first intermediate in the aqueous oxidation of the Si-Si bond of Si(OH)3-Si(SiH3)2GeH3 (a cluster model of SiGe) by peracetic acid, 3 further explicit waters, etchant at 1 mol/L, multistep oxidation; at this point: adduct
functional: ωB97M-V/SMD//B3LYP-D4
Wiberg bond order between the central Si and the leaving Si: 0.78
IAO atomic charge at the Si centre: 1.57 e
q_IAO(leaving Si): -0.22 e

first transition state in the aqueous oxidation of the Si-Si bond of Si(OH)-Si at a corner of a ten-atom cage cut from silicon and capped with H, as on a (111) face (a cluster model of silicon) by peracetic acid with HF, 3 further explicit waters, etchant at 1 mol/L, its parts already together, multistep oxidation; at this point: Si-O forms and 2 H transfers
functional: ωB97M-V/SMD//B3LYP-D4
Wiberg bond order between the central Si and the leaving Si: 0.81
IAO atomic charge at the Si centre: 0.67 e
q_IAO(leaving Si): 0.06 e
Si-O Wiberg bond order (forming bond): 0.29

the intermediate in the aqueous oxidation of the Si-Si bond of SiH2(OH)-SiH3 (a cluster model of silicon) by H2SO5, 3 further explicit waters, etchant at 1 mol/L, its parts already together, multistep oxidation; at this point: adduct
functional: ωB97M-V/SMD//B3LYP-D4
Wiberg bond order between the central Si and the leaving Si: 0.96
IAO atomic charge at the Si centre: 0.81 e
q_IAO(leaving Si): 0.36 e

second transition state in the aqueous oxidation of the Si-Si bond of SiF-Si across the dimer of a nine-atom cage cut from Si(100) and capped with H (a cluster model of silicon) by HO2⁻, 3 further explicit waters, etchant at 1 mol/L, multistep oxidation; at this point: Si-O forms, Si-Si breaks, O-O breaks and H transfer
functional: ωB97M-V/SMD//B3LYP-D4
Wiberg bond order between the central Si and the leaving Si: 0.60
IAO atomic charge at the Si centre: 0.88 e
q_IAO(leaving Si): -0.06 e

second transition structure in the aqueous cleavage of the silicon-silicon bond of SiH2(SiH3)-SiH3 (a cluster model of silicon) by HF2⁻, 1 further explicit water, etchant at 1 mol/L, associative path; at this point: Si-Si breaks and 2 H transfers
functional: ωB97M-V/SMD//B3LYP-D4
Wiberg bond order between the central Si and the leaving Si: 0.07
IAO atomic charge at the Si centre: 0.89 e
q_IAO(leaving Si): 0.00 e

first intermediate of the wet-etch step in which aqueous HF2⁻ breaks the Si-Si bond of SiH2(SiH3)-SiH3 (cluster model of silicon), 6 further explicit waters, etchant at 1 mol/L, associative path; at this point: adduct
functional: ωB97M-V/SMD//B3LYP-D4
Wiberg bond order between the central Si and the leaving Si: 0.81
IAO atomic charge at the Si centre: 0.52 e
q_IAO(leaving Si): 0.17 e
Wiberg bond index of the newly formed Si–F bond: 0.29

transition state in the aqueous oxidation of the Si-Si bond of SiH3-SiH3 (a cluster model of silicon) by H2O2, 1 further explicit water, etchant at 1 mol/L, one-step oxidation; at this point: 2 Si-O bonds form, Si-Si breaks and O-O breaks
functional: ωB97M-V/SMD//B3LYP-D4
Wiberg bond order between the central Si and the leaving Si: 0.88
IAO atomic charge at the Si centre: 0.55 e
q_IAO(leaving Si): 0.34 e
Si-O Wiberg bond order (forming bond): 0.35

first intermediate in the aqueous oxidation of the Si-Si bond of SiHF-Si on an edge of a ten-atom cage cut from silicon and capped with H, as on a (100) face (a cluster model of silicon) by H2O2 with F⁻, 3 further explicit waters, etchant at 1 mol/L, its parts already together, multistep oxidation; at this point: adduct
functional: ωB97M-V/SMD//B3LYP-D4
Wiberg bond order between the central Si and the leaving Si: 0.96
IAO atomic charge at the Si centre: 0.77 e
q_IAO(leaving Si): 0.02 e
Wiberg bond index of the newly formed Si–O bond: 0.17

first intermediate in the aqueous cleavage of the Si-Si bond of SiH(OSiH3)(SiH3)-SiH3 (a cluster model of silicon's native oxide) by water (helped by H3PO4), 3 further explicit waters, etchant at 1 mol/L, associative path; at this point: adduct
functional: ωB97M-V/SMD//B3LYP-D4
Wiberg bond order between the central Si and the leaving Si: 0.80
IAO atomic charge at the Si centre: 0.83 e
q_IAO(leaving Si): 0.17 e